DFT results

Q: What does r2SCAN ΔSCF on r2SCAN+rVV10 geometries give for a surface O atom (bonded to H and Si, and to Mo of the adsorbate; donating an H bond to O; 0.3 Å below the adsorbate-free surface's top heavy atom) beside the adsorbed product of the step Mo(CO)6 → Mo(CO)5* + CO on (101) face of alpha-cristobalite SiO$_2$ carrying 4.9 hydroxyls per square nanometre as single silanols (surface coverage 0.61 nm⁻²) (remark: its lab check passed, but had no case like this; the product may have lower forms)?
A: The O 1s core-level binding energy (CLBE, from the surface's pre-adsorption vacuum level, aligned to one measured peak) is 538.86 eV, the ΔBE(O 1s) vs. the substrate peak is 0.89 eV, the initial-state term of ΔE$_B$(O 1s) relative to the substrate line is 0.88 eV and the final-state component of the O 1s CLS (referenced to the substrate line) is 0.01 eV.